{"formula": "indium nitrate", "sg": "Cc, no. 9", "xc": "r2SCAN", "mean Bader atomic volume of indium [Å³]": 11.3, "mean Bader atomic volume of nitrogen [Å³]": 5.7, "mean Bader atomic volume of oxygen [Å³]": 14.5}
{"formula": "CaBiO(PO4)", "sg": "P-1, no. 2", "xc": "r2SCAN", "Pugh's ratio B/G": 1.89, "longitudinal elastic wave velocity (v_l) [km/s]": 4.22, "v_t [km/s]": 2.35, "mean sound velocity v_m [km/s]": 2.62, "Debye characteristic temperature [K]": 324, "minimum lattice thermal conductivity [W/(m K)]": 0.86}
{"formula": "La2CoRhN", "sg": "P4/mmm, no. 123", "xc": "r2SCAN", "mean Bader atomic volume of lanthanum [Å³]": 20.8, "mean Bader atomic volume of cobalt [Å³]": 15.8, "mean Bader atomic volume of rhodium [Å³]": 27.8, "mean Bader atomic volume of nitrogen [Å³]": 11.7}
{"formula": "Hf4RuRh3", "sg": "I4/mmm, no. 139", "xc": "r2SCAN", "Ru quadrupolar coupling constant C_Q (absolute value) [MHz]": 0.983, "max. NQR freq. (Ru) [MHz]": 0.295}